Computed values

- GaP [F-43m], recoiling P atom, bonded to 4 Ga, 144-atom cell at 0 K, kicked along [1 0.08 0.09], 55° from pointing at a bonded neighbour, on a line that passes 1.4 Å from the Ga atom 4.3 Å ahead: r2SCAN molecular dynamics maximum kinetic energy of any atom other than the PKA at a recoil energy of 6.91 eV 0.9 eV, maximum kinetic energy of any atom other than the PKA at a recoil energy of 9.95 eV 2.4 eV, maximum kinetic energy of any atom other than the PKA at a recoil energy of 11.9 eV 1.4 eV, maximum kinetic energy of any atom other than the PKA at a recoil energy of 14.3 eV 2.5 eV, maximum kinetic energy of any atom other than the PKA at a recoil energy of 15.7 eV 1.7 eV, maximum kinetic energy of any atom other than the PKA at a recoil energy of 17.2 eV 2.1 eV